- (001)-oriented SrPd4Si2 surface (P4_2/mnm), film 9.4 angstroms in thickness: LDA (remark: doubtful: it includes the strain energy of another functional's geometry) E_surf 1.7 J m-2
- (10-10)-oriented La6ZnBi2 surface (P-62m), film 7.5 angstroms in thickness: PET-OMat-S (machine-learned potential) E_surf 0.7 J m-2
- LaAgCu (C2/m), (110) surface, 7.7 Å film: WC (remark: doubtful: it includes the strain energy of another functional's geometry) E_surf 1.5 J m-2
- (11-20)-oriented BaGdO2 surface (R-3m), film 7.1 angstroms in thickness: SevenNet-l3i5 (machine-learned potential) E_surf 0.5 J m-2
- (001)-oriented YRu4P2 surface (P4_2/mnm), film 9.4 angstroms in thickness: vdW-DF2 (remark: doubtful: it includes the strain energy of another functional's geometry) E_surf 1.7 J m-2
- (110)-oriented W3Cr2 surface (P4/mmm), film 4.3 angstroms in thickness: r2SCAN E_surf 3.3 J m-2
- (10-10)-oriented Nb2Cu3Al surface (P6_3/mmc), film 12.8 angstroms in thickness: r2SCAN E_surf 2.1 J m-2
- Pt (platinum) (P6_3/mmc), (10-10)-oriented surface, film 9.5 angstroms in thickness: r2SCAN E_surf 1.4 J m-2; vs experiment: Pt (Fm-3m): mean surface energy = 2.28 J/m² (polycrystal)
- (11-20)-oriented TaWN surface (P3m1), film 6.1 angstroms in thickness: PET-OMAD-S (machine-learned potential) E_surf 2.5 J m-2
- Cs2RbMnO4 (Imm2), (100) surface, 6.3 Å film: HSE06 E_surf 0.3 J m-2
- (100)-oriented UNi2P2 surface (I4/mmm), film 5.6 angstroms in thickness: LDA (remark: doubtful) E_surf 2.3 J m-2
- (10-10)-oriented Sc2Au4ZnGa surface (R-3m), film 6.6 angstroms in thickness: HSE06 (remark: doubtful: it includes the strain energy of another functional's geometry) E_surf 1.1 J m-2